- Ti(0001) with a terrace Br density of 0.8 per nm², etch step *Ti + *Br → TiBr(g) (the Ti is an adatom, and takes Br from the terrace), 1.19 nm² cell: transition-state theory on RPBE//r2SCAN+rVV10 (remark: not checked against measurements; its electronic state is in doubt; r2SCAN+rVV10's magnetism here may be an artefact; the products lie above the transition state; the saddle may be that of another motion) log10 of the rate constant of crossing the barrier in s⁻¹ (25 °C) 10.0, log10 of the rate constant of crossing the barrier in s⁻¹ (250 °C) 11.0, log10 of the rate constant of crossing the barrier in s⁻¹ (600 °C) 11.5
- (0001) surface of β-Si<sub>3</sub>N<sub>4</sub> terminated by NH<sub>2</sub> (6.0 nm⁻²) and NH (6.0 nm⁻²), etch step (*N)2SnF2 + HF(g) + H2O(g) → (*N)SnF3···*NH + H2O(g) (HF adding across the Sn-N back bond, with H2O as the proton's relay; once the site has reacted with 1 HF; Sn in place of the reacting Si atom; the site also has a dative bond to *NH2), 1.50 nm² cell: transition-state theory on RPBE//r2SCAN+rVV10 (remark: r2SCAN+rVV10 missed its lab check on barriers; a proton is already shared or passed in the adsorbed state) log10 of the rate constant of crossing the barrier in s⁻¹ (from the adsorbed state, 25 °C) -3.2, log10 of the rate constant of crossing the barrier in s⁻¹ (from the adsorbed state, 250 °C) 3.0, log10 of the rate constant of crossing the barrier in s⁻¹ (from the adsorbed state, 600 °C) 6.3
- ZnF<sub>2</sub>(110) with a single ZnF<sub>2</sub> unit added, ligand transfer F* + Hhfac → hfac* + HF, which hands hfac to the added Zn atom (originally bonded to 5 F), 1.65 nm² cell: transition-state theory on ωB97M-V//r2SCAN+rVV10 (remark: r2SCAN+rVV10 missed its lab check on barriers) log10 of the rate constant of crossing the barrier in s⁻¹ (from the adsorbed state, 150 °C) 5.5, log10 of the rate constant of crossing the barrier in s⁻¹ (from the adsorbed state, 250 °C) 6.9, log10 of the rate constant of crossing the barrier in s⁻¹ (from the adsorbed state, 350 °C) 7.8
- α-cristobalite SiO<sub>2</sub>(101) with 2.4 -OSi(CH3)3 nm⁻² and 2.4 OH nm⁻², etch step (*O)Si(CH3)3 + HF(g) + MeOH(g) → (*O)SiF(CH3)2 + CH3OH(g) + CH4(g) (HF replacing CH3, with MeOH as the proton's relay), 1.63 nm² cell: transition-state theory on RPBE//r2SCAN+rVV10 (remark: r2SCAN+rVV10 missed its lab check on barriers) log10 of the rate constant of crossing the barrier in s⁻¹ (from the adsorbed state, 25 °C) -24.4, log10 of the rate constant of crossing the barrier in s⁻¹ (from the adsorbed state, 250 °C) -8.8
- Ge(100)-(2×1) with one SH and one H per dimer, all SH on the same side of the dimer row, reaction S-H* + SiH3(NiPr2) → S-SiH3* + HNiPr2 (first ligand exchange), 1.28 nm² cell: transition-state theory on ωB97M-V//r2SCAN+rVV10 with a CCSD(T) cluster correction (remark: r2SCAN+rVV10 missed its lab check on barriers) log10 of the rate constant of crossing the barrier in s⁻¹ (from the adsorbed state, 100 °C) 6.3, log10 of the rate constant of crossing the barrier in s⁻¹ (from the adsorbed state, 200 °C) 7.5, log10 of the rate constant of crossing the barrier in s⁻¹ (from the adsorbed state, 300 °C) 8.3, log10 of the rate constant of crossing the barrier in s⁻¹ (from the adsorbed state, 400 °C) 8.9
- α-AlF<sub>3</sub>(01-12) with a single AlF<sub>3</sub> ad-unit, ligand transfer F* + Hhfac → hfac* + HF, which hands hfac to the added Al atom (originally bonded to 5 F), 1.92 nm² cell: transition-state theory on RPBE//r2SCAN+rVV10 (remark: r2SCAN+rVV10 missed its lab check on barriers; a higher saddle may lie on the way; a lower path may exist; the barrier may be largely the molecule's release from another site) log10 of the rate constant of crossing the barrier in s⁻¹ (from the adsorbed state, 150 °C) -11.9, log10 of the rate constant of crossing the barrier in s⁻¹ (from the adsorbed state, 250 °C) -7.2, log10 of the rate constant of crossing the barrier in s⁻¹ (from the adsorbed state, 350 °C) -4.0
- bare MgO(100), reaction WF6 → WF5* + F* (dissociative adsorption), 1.41 nm² cell: transition-state theory on ωB97M-V//r2SCAN+rVV10 (remark: r2SCAN+rVV10 missed its lab check on barriers) log10 of the rate constant of crossing the barrier in s⁻¹ (from the adsorbed state, 100 °C) -4.3, log10 of the rate constant of crossing the barrier in s⁻¹ (from the adsorbed state, 200 °C) -0.5, log10 of the rate constant of crossing the barrier in s⁻¹ (from the adsorbed state, 300 °C) 1.9, log10 of the rate constant of crossing the barrier in s⁻¹ (from the adsorbed state, 400 °C) 3.7
- uncovered Pt(111) surface, reaction F* + H* → HF (ligand's removal by adsorbed hydrogen; following HF → F* + H*), 1.07 nm² cell: transition-state theory on RPBE//r2SCAN+rVV10 (remark: not checked against measurements; its electronic state is in doubt) log10 of the rate constant of crossing the barrier in s⁻¹ (100 °C) 8.9, log10 of the rate constant of crossing the barrier in s⁻¹ (200 °C) 9.7, log10 of the rate constant of crossing the barrier in s⁻¹ (300 °C) 10.2, log10 of the rate constant of crossing the barrier in s⁻¹ (400 °C) 10.6
- bare Re(0001), reaction SiH2Cl2 → SiH2Cl* + Cl* (dissociative adsorption), 1.05 nm² cell: transition-state theory on r2SCAN+rVV10 (remark: this method missed its lab check on barriers; a lower path may exist) log10 of the rate constant of crossing the barrier in s⁻¹ (from the adsorbed state, 100 °C) 8.2, log10 of the rate constant of crossing the barrier in s⁻¹ (from the adsorbed state, 200 °C) 9.3, log10 of the rate constant of crossing the barrier in s⁻¹ (from the adsorbed state, 300 °C) 9.9, log10 of the rate constant of crossing the barrier in s⁻¹ (from the adsorbed state, 400 °C) 10.4
- hydroxylated (001) surface of anatase TiO<sub>2</sub>, bearing 4.7 terminal OH groups per square nanometre, reaction OH* + tBuOH → OtBu* + H2O (surface group's replacement), 1.28 nm² cell: transition-state theory on rev-vdW-DF2//r2SCAN+rVV10 (remark: not checked against measurements; the products lie above the transition state) log10 of the rate constant of crossing the barrier in s⁻¹ (from the adsorbed state, 100 °C) 8.0, log10 of the rate constant of crossing the barrier in s⁻¹ (from the adsorbed state, 200 °C) 9.1, log10 of the rate constant of crossing the barrier in s⁻¹ (from the adsorbed state, 300 °C) 9.8, log10 of the rate constant of crossing the barrier in s⁻¹ (from the adsorbed state, 400 °C) 10.3
- hydroxylated α-Al<sub>2</sub>O<sub>3</sub>(0001), with 15.3 bridging OH per nm², reaction O-H* + SiH3Me → O-SiH2Me* + H2 (first ligand exchange), 1.37 nm² cell: transition-state theory on rev-vdW-DF2//r2SCAN+rVV10 (remark: r2SCAN+rVV10 missed its lab check on barriers; a higher saddle may lie on the way) log10 of the rate constant of crossing the barrier in s⁻¹ (from the adsorbed state, 300 °C) 1.6, log10 of the rate constant of crossing the barrier in s⁻¹ (from the adsorbed state, 400 °C) 3.0
- Si0.5Ge0.5(100)-(2×1), with one H on each dimer atom, etch step (*Si)SiH3 + *Ge-H → *Si-*Ge + SiH4(g) (SiH4 leaving, with a neighbour's H; once the site has reacted with 2 H2), at the Si that starts bonded to H at 1.48, H at 1.49, H at 1.49 and Si at 2.35 Å, whose 2.35 Å bond breaks, 1.22 nm² cell: transition-state theory on HSE06-D3(BJ)//r2SCAN+rVV10 (remark: r2SCAN+rVV10 missed its lab check on barriers; a lower path may exist; one random arrangement of the alloy) log10 of the rate constant of crossing the barrier in s⁻¹ (25 °C) -20.6, log10 of the rate constant of crossing the barrier in s⁻¹ (250 °C) -5.5, log10 of the rate constant of crossing the barrier in s⁻¹ (600 °C) 2.5
- hydrogen-passivated Si(100)-2×1 surface with one hydrogen atom on each dimer atom, etch step (*Si)2(*SiH)Si(NH2) + HCl(g) → (*Si)2SiCl(NH2) + *SiH2 (HCl breaking the Si-Si dimer bond), 1.18 nm² cell: transition-state theory on HSE06-D3(BJ)//r2SCAN+rVV10 with a ωB97M-V cluster correction (remark: r2SCAN+rVV10 missed its lab check on barriers; a higher saddle may lie on the way; a proton is already shared or passed in the adsorbed state) log10 of the rate constant of crossing the barrier in s⁻¹ (from the adsorbed state, 25 °C) -10.9, log10 of the rate constant of crossing the barrier in s⁻¹ (from the adsorbed state, 250 °C) -0.4, log10 of the rate constant of crossing the barrier in s⁻¹ (from the adsorbed state, 600 °C) 5.3
- hydrogen-passivated (2×1) reconstruction of the germanium (001) surface, outside the reaction site, reaction F* + H* → HF(g) (recombinative desorption) at facing atoms of two dimer rows (Ge-F and Sn-H), 2.56 nm² cell: transition-state theory on HSE06-D3(BJ)//r2SCAN+rVV10 (remark: r2SCAN+rVV10 missed its lab check on barriers; a state with two lone dangling bonds may have a lower, spin-polarized form) log10 of the rate constant of crossing the barrier in s⁻¹ (300 °C) -3.2, log10 of the rate constant of crossing the barrier in s⁻¹ (400 °C) -0.8, log10 of the rate constant of crossing the barrier in s⁻¹ (500 °C) 1.0
- (110) NiAl with 4.3 Br nm⁻² on its terrace, etch step *NiBr + *Br → NiBr2(g) (the Ni is an adatom, and takes Br from the terrace), 0.92 nm² cell: transition-state theory on r2SCAN+rVV10 (remark: not checked against measurements; a structure isn't fully relaxed; the products lie above the transition state) log10 of the rate constant of crossing the barrier in s⁻¹ (25 °C) 9.8, log10 of the rate constant of crossing the barrier in s⁻¹ (250 °C) 10.9, log10 of the rate constant of crossing the barrier in s⁻¹ (600 °C) 11.5
- 3C-SiC(001)-2×1 with the rest of the surface covered by H, reaction C2H5* → H* + C2H4(g) (β-hydride elimination; the group's β H atom goes to the Si atom that bore the alkyl) at the two atoms of one dimer (Si-C2H5 and Si-H), 1.52 nm² cell: transition-state theory on HSE06-D3(BJ)//r2SCAN+rVV10 (remark: not checked against measurements; a lower path may exist; other bonds change too) log10 of the rate constant of crossing the barrier in s⁻¹ (1100 °C) 0.0, log10 of the rate constant of crossing the barrier in s⁻¹ (1350 °C) 2.0, log10 of the rate constant of crossing the barrier in s⁻¹ (1600 °C) 3.5
- hydroxylated rutile SnO<sub>2</sub>(110) with 4.7 on-top OH and 4.7 bridging OH per square nanometre, reaction O-H* + WF6 → O-WF5* + HF (first ligand exchange), 1.29 nm² cell: transition-state theory on rev-vdW-DF2//r2SCAN+rVV10 (remark: r2SCAN+rVV10 missed its lab check on barriers; sensitive to the slab's thickness; the products lie above the transition state) log10 of the rate constant of crossing the barrier in s⁻¹ (from an intermediate, 300 °C) 7.6, log10 of the rate constant of crossing the barrier in s⁻¹ (from an intermediate, 400 °C) 8.5
- otherwise adsorbate-free GaN(10-10) surface, reaction CH3* + H* → CH4(g) (recombinative desorption) at two bonded surface atoms (B-CH3 and N-H), 1.32 nm² cell: transition-state theory on RPBE//r2SCAN+rVV10 (remark: r2SCAN+rVV10 missed its lab check on barriers) log10 of the rate constant of crossing the barrier in s⁻¹ (700 °C) 3.6, log10 of the rate constant of crossing the barrier in s⁻¹ (900 °C) 5.3, log10 of the rate constant of crossing the barrier in s⁻¹ (1100 °C) 6.5
- H-covered InN(0001)-2×2 with N adatoms, reaction Al(CH3)3(g) + H* → Al(CH3)2* + CH4(g) (exchange with a surface group; the molecule's C atom bonds to the surface group's H atom, and the rest of the molecule stays on the surface) at a surface N adatom, 1.30 nm² cell: transition-state theory on r2SCAN+rVV10 (remark: not checked against measurements) log10 of the rate constant of crossing the barrier in s⁻¹ (from an intermediate, 400 °C) 0.9, log10 of the rate constant of crossing the barrier in s⁻¹ (from an intermediate, 550 °C) 3.1, log10 of the rate constant of crossing the barrier in s⁻¹ (from an intermediate, 700 °C) 4.7
- Ir(111) with 8.8 O per nm² on its terrace, etch step *IrO2 + *O → IrO3(g) (the Ir is an adatom, and takes O from the terrace), 1.02 nm² cell: transition-state theory on RPBE//r2SCAN+rVV10 (remark: not checked against measurements; a higher saddle may lie on the way; its electronic state is in doubt) log10 of the rate constant of crossing the barrier in s⁻¹ (25 °C) 1.5, log10 of the rate constant of crossing the barrier in s⁻¹ (250 °C) 6.4, log10 of the rate constant of crossing the barrier in s⁻¹ (600 °C) 9.1
- hydroxylated m-HfO<sub>2</sub>(-111) (2.3 terminal OH, 2.3 bridging OH and 2.3 H<sub>2</sub>O per nm²), reaction O-H* + InMe3 → O-InMe2* + CH4 (first ligand exchange), 1.31 nm² cell: transition-state theory on HSE06-D3(BJ)//r2SCAN+rVV10 (remark: r2SCAN+rVV10 missed its lab check on barriers; other bonds change too) log10 of the rate constant of crossing the barrier in s⁻¹ (from the adsorbed state, 100 °C) 5.6, log10 of the rate constant of crossing the barrier in s⁻¹ (from the adsorbed state, 200 °C) 7.3, log10 of the rate constant of crossing the barrier in s⁻¹ (from the adsorbed state, 300 °C) 8.3, log10 of the rate constant of crossing the barrier in s⁻¹ (from the adsorbed state, 400 °C) 9.1
- β2(2×4) reconstruction of otherwise bare GaAs(001), reaction PH2* + H* → PH* + H2(g) (elimination from an adsorbed fragment; the group's H leaves with the other site's H) at a threefold atom at the trench's edge and the dimer atom that it bears (Ga-PH2 and As-H), 2.55 nm² cell: transition-state theory on HSE06-D3(BJ)//r2SCAN+rVV10 (remark: not checked against measurements) log10 of the rate constant of crossing the barrier in s⁻¹ (400 °C) -4.7, log10 of the rate constant of crossing the barrier in s⁻¹ (550 °C) -1.5, log10 of the rate constant of crossing the barrier in s⁻¹ (700 °C) 0.8